Simulation summary

With r²SCAN, we obtain for the PdHf7O16 (101) surface [#1] (remark: may be polar) a surface energy of 1.5 J/m2.
With r²SCAN+U, we obtain for Zn2GaMo3O8 [#96] a density of 6.32 g/cm³ and an energy above competing phases of 6 meV/atom.
With r²SCAN, we obtain for TiVSb4 [#124] (without spin polarization) an energy of formation of -0.2 eV/atom.
With r²SCAN, we obtain for Ga4As2O9 [#55] a net moment of 0.0 μB/atom.
With RPBE against the same structure, we obtain for UNi2P2 [#139] (compare: structure) an energy in RPBE above the lower structure in its try's report of 48 meV per atom.
With r²SCAN+rVV10, we obtain for La3Sb2N [#62] an energy of formation of -1.5 eV/atom.
Calculations on Li8Th3HfTe12 [#5] with r²SCAN yield a shear modulus of 15 GPa and a Young's modulus of 38 GPa.
With band alignment in G0W0 (on r²SCAN's bands), we obtain for the (10-1) surface of K2NaBiO4 [P2/c] (atoms: as cut, against: water) an ionisation energy by G0W0 of 6.47 eV, an electron affinity by G0W0 of 3.20 eV, a margin for making hydrogen at pH 7 by G0W0 of 0.82 eV, a margin for making oxygen at pH 7 by G0W0 of 1.22 eV and a limiting margin for splitting neutral water by G0W0 of 0.82 eV.
With r²SCAN+rVV10, we obtain for Mg9W4Mo4(OH)2N16 [#164] a net moment of 0.0 μB/atom.
With GGA-PBEsol, we obtain for Zr11C10O2 [P-3m1] a volume of 13 Å³/atom.
Calculations on RbMnZnAs2 [#119] with the study of a magnetic slab (r²SCAN) yield a rise of the most magnetic element's moment at the face of -0.01 μB.
With r²SCAN+rVV10, we obtain for PtAgAu4 [#63] a calculated band gap of 0.0 eV.